First-principles data

Calculations on Pt_Ta in L12 TaRh₃ (1/8 substitution) with HSE06 yield a substitution energy E_sub of 3.85 eV.

With WC, we obtain for a (101̄0)-oriented surface of Ni₃Sn [P6₃/mmc] (13.6 Å thick film) an E_vac − E_F of 4.39 eV.

Calculations on Mg₃La₃Ir₂Au [P6̄2m] with r2SCAN yield an average volume per atom of 23.2 Å³/atom.

Calculations on Na_Ge in A15-type V₃Ge (1/8 substitution) with optPBE-vdW (remark: doubtful: it includes the strain energy of another functional's geometry) yield a substitution energy E_sub of 5.32 eV.

Calculations on MoFe₃Si₂ [P4/mmm] with AM05 yield a near-Fermi-level density of states (DOS, window half-width ≈ 0.4 eV) of 0.655 states/eV per atom.

With r2SCAN+D3(BJ), we obtain for Se_Te (site 6 of 6) in BiIn₂SbTe₆ [Cm] (1/18 substitution) a theoretical largest E_g near the Fermi energy of 0.204 eV and a theoretical HOMO-LUMO gap of 0.204 eV.

With r2SCAN, we obtain for neutral Hᵢ in Sr₂Pd₆BSi [C2/m] (supercell size: 30 atoms) a near-Fermi-level density of states (DOS, window half-width ≈ 0.4 eV) of 0.374 states/eV per atom.

With r2SCAN, we obtain for P substituting for N in LaIrSiN [P4/nmm] (1 in 8) a substitution energy E_sub of 1.18 eV.

With vdW-DF-C09, we obtain for the (100) surface of HfNi8 [I4/mmm] (7.6 Å film) a total magnetic moment per atom of 0.32 μB/atom.

With PET-OMat-S (machine-learned potential), we obtain for Ti6Ta2Mo [P-3] a C44 of 31.41 GPa, a ν_VRH of 0.371, a longitudinal wave speed c_L in a polycrystal of 4.708 km s⁻¹, a shear sound speed (polycrystalline) of 2.131 km s⁻¹ and a Θ_D (elastic) of 277.3 K.

With r2SCAN, we obtain for a (100)-oriented surface of Zr₂AgAl [I4/mmm] (4.3 Å thick film) a ⟨d_NN⟩ of 2.841 Å, a geometric slab thickness excluding atomic radii of 2.191 Å and a shortest nearest-neighbor distance of 2.838 Å.

Calculations on a neutral Al-on-Ag antisite in LaAg2Al3 [P6/mmm] (36-atom cell, from the pure elements) with BLYP (remark: doubtful: it includes the strain energy of another functional's geometry) yield a formation energy E_f of 0.43 eV.

With OFR2, we obtain for a neutral Mg vacancy in MgY3C [Pm-3m] (40-atom cell) a near-Fermi-level density of states (DOS, window half-width ≈ 0.4 eV) of 0.924 states/eV per atom.

With optPBE-vdW, we obtain for neutral V_Fe in FeSb₂O₆ [P4₂/mnm] (36-atom cell, chemical potentials of the pure elements) (remark: doubtful: it includes the strain energy of another functional's geometry) a formation energy E_f of 3.04 eV.

With PBEsol, we obtain for a (112̄0)-oriented surface of Fe₂Co [P6̄m2] (4.9 Å thick film) (remark: doubtful) an E_vac − E_F of 4.31 eV.

With PBEsol, we obtain for ordered AlP₀.₄As₀.₂Sb₀.₄ [Imm2] an average volume per atom of 24.1 Å³/atom.